rev-vdW-DF2 predicts that a 6-atom Fe nanocluster on β-Si₃N₄(101̄0) whose surface holds 4.5 NH₂ and 4.5 NH per nm² (lowest-energy structure found, unreacted with the surface) (remark: the same calculation in r2SCAN+rVV10 missed its lab check; rests on an intact structure that is metastable against reacting with the surface) has an energy required to break up into separate 4- and 2-atom clusters on the surface of 3.27 eV and an energy required to break up into separate 3- and 3-atom clusters on the surface of 3.81 eV.